We ran Stillinger-Weber (force field) on ordered Cd0.2Hg0.4Zn0.4S (Imm2) ((010) plane strained biaxially by +1.5%) and found that its energy difference ΔE with respect to the unstrained lattice is 3.842 meV per atom and its average of the two in-plane principal stresses (tension taken as positive) is 1.793 GPa.